DFT results

Within PET-OMat-S (machine-learned potential), Mo$_2$Cr$_3$Fe (R$\bar{3}$m) is found to have a volume of 12.8 Å³/atom. Within rVV10, Hf$_2$Sn$_3$S$_{10}$ (P$\bar{3}$m1) (shear strain of +1.8% between the [11$\bar{2}$0] and [0001] directions) is found to have an energy relative to the unstrained cell of 0.220 meV/atom and a shear stress of 0.170 GPa. HPbSeCl (C2/m) was studied in MS0, where its calculated band gap equals 2.00 eV. BaPb$_3$Sb$_2$O (I4mm) was studied in SevenNet-0 (machine-learned potential), where its highest zone-centre vibration of the computed cell equals 294.1 cm⁻¹. TiHfS$_2$Se$_2$ (P$\bar{3}$m1) (at 6 GPa) was studied in rVV10, where its lowest optical phonon at the zone centre (negative if imaginary) equals 42.99 cm⁻¹. Within PBE0-1/3, HgPbSe$_2$ (Cm) (at 4 GPa) is found to have a calculated smallest direct gap of 2.466 eV. Na$_3$TeO$_4$Cl (P$\bar{4}$3m) was studied in hybrid DFT (HSE06), where its formation energy equals -1.45 eV/atom. Au2ZnGeS4 (#121) was studied in DFT-PBEsol, where its volume equals 20.7 Å³/atom. LaTiSiGe$_2$ (I$\bar{4}$m2) was studied in SCAN (remark: doubtful: it includes the strain energy of another functional's geometry), where its formation energy equals -0.55 eV/atom. Within SevenNet-0 (machine-learned potential), HfCo3Al2 (P4/mmm) is found to have a lowest optical phonon at the zone centre (negative if imaginary) of 93.17 cm⁻¹. Within DFT (r2SCAN), ordered ZnS$_{0.5}$Se$_{0.5}$ (P3m1) (at 1 GPa) is found to have a lattice constant a of 3.883 Å, a lattice constant c of 6.383 Å, a density of 4.818 g/cm³, a mean distance to the nearest neighbour of 2.354 Å, a shortest distance from S to its first shell of neighbours of 2.323 Å and a longest distance from S to its first shell of neighbours of 2.356 Å. Within DFT-PBEsol, ZnSb$_2$ (Pna2$_1$) is found to have a formation energy of 0.02 eV/atom. ScZrRuZn (F$\bar{4}$3m) was studied in sX-LDA (remark: doubtful), where its mean Fermi velocity equals 4.450 10⁵ m/s. Within DFT (r2SCAN), Zr$_4$NiSi (I422) is found to have a formation energy of -0.53 eV/atom. Within LAK, Ti$_2$FeIr$_2$PdAl$_2$ (P$\bar{4}$m2) ((001) in-plane biaxial strain of +1%) is found to have a density of states within about 0.2 eV of the Fermi level of 0.430 states/eV per atom, a spin polarisation near the Fermi level of 17.26 % and a largest spin moment on one atom of 1.948 μB. Within DFT (r2SCAN), CsSbF$_6$ (Fm$\bar{3}$m) (remark: without LO-TO splitting) is found to have a highest zone-center phonon frequency of 657 cm-1. D022 VNi$_3$ was studied in DFT (r2SCAN), where its lattice constant a equals 3.490 Å, its lattice constant c equals 7.131 Å, its density equals 8.682 g/cm³, its mean distance to the nearest neighbour equals 2.468 Å and its mean distance from V to its 12 nearest neighbours equals 2.486 Å. Experiment gives it a = 3.542, c = 7.173 Å (D022). Within MS2, Zn$_3$GaN$_4$ (P$\bar{4}$3m) (remark: doubtful: it includes the strain energy of another functional's geometry) is found to have a formation energy of 0.44 eV/atom. Mg$_3$CuZn$_2$ (P4/mmm) was studied in DFT (LDA), where its calculated band gap equals 0.00 eV. CsClF$_2$ (C2/m) was studied in DFT (r2SCAN), where its shear modulus (Hill average) equals 2.89 GPa, its Young's modulus (Hill average) equals 7.92 GPa, its Poisson's ratio (Hill average) equals 0.371, its longitudinal speed of sound in a polycrystal equals 2.164 km/s and its transverse speed of sound in a polycrystal equals 0.980 km/s. Within GLLB-SC, AlB$_2$N$_3$ (P6$_3$mc) (at 12 GPa) is found to have a calculated smallest direct gap of 7.599 eV. Within hybrid DFT (HSE06), InGa$_3$P$_2$As$_2$ (R3m) (shear strain of +2.25% between the [0001] and [1$\bar{1}$00] directions) (remark: without LO-TO splitting) is found to have a highest zone-center phonon frequency of 368 cm-1. TiMoS$_3$Te (P3m1) was studied in DFT-PBEsol (remark: doubtful: it includes the strain energy of another functional's geometry), where its formation energy equals -0.92 eV/atom. Within hybrid DFT (HSE06), V$_2$Cr$_3$ (I4/mmm) ((110) in-plane biaxial strain of +0.5%) is found to have a density of states within about 0.2 eV of the Fermi level of 0.529 states/eV per atom, an energy relative to the unstrained cell of 0.490 meV/atom and a mean in-plane stress, positive in tension of 1.453 GPa.